HSE06 run on BaTbPuO6 (P-31c) (remark: 4f levels left out) finished: calculated bandgap energy = 3.23 eV
HSE06 run on CsLa2AgS4 (Cmcm) finished: calculated bandgap energy = 2.36 eV
HSE06 run on Ca2GeSiN4 (I-4) finished: calculated bandgap energy = 5.01 eV
HSE06 run on Ra2NiWO6 (Fm-3m) finished: calculated bandgap energy = 4.48 eV